With WC, we obtain for Al1 O3 Sc1 (P3m1) (remark: doubtful) a hole mass (harmonic mean over directions) of 5.238 m_e.
Calculations on CuAu-I Al0.5In0.5As ((001)-plane biaxial strain: -1.2%) with PBEsol yield a strain normal to the (001) plane of 1.299 %.
With vdW-DF-cx, we obtain for WMo3S6Se2 (Pmm2) (+3.6% shear strain between [100] and [001]) a calculated smallest direct gap of 1.283 eV.
Calculations on Br6 Mg1 Pb1 Sn1 (P312) with LDA yield a volume of 30.3 Å³ per atom.
Calculations on Al1 Ga2 In3 Sb6 (P3m1) with PET-MAD-S 1.6 (machine-learned potential) yield an energy of formation of -0.21 eV per atom.
Calculations on Mo1 Se2 Ta1 Te2 (P-6m2) with vdW-DF-cx yield a density of states within about 0.2 eV of the Fermi level of 0.773 states/eV per atom.
Calculations on Sb2S3 (C2/m) with SCAN (remark: doubtful: it includes the strain energy of another functional's geometry) yield an energy of formation of -0.23 eV per atom. In the lab, Sb2S3 (amorphous, orange) shows a formation enthalpy of -36 kcal/mol (298 K).
With PBEsol, we obtain for ordered Hf0.25Zr0.75O2 (Amm2) (+0.5% uniaxial strain parallel to [100]) a mean electron mass of 0.79 electron masses.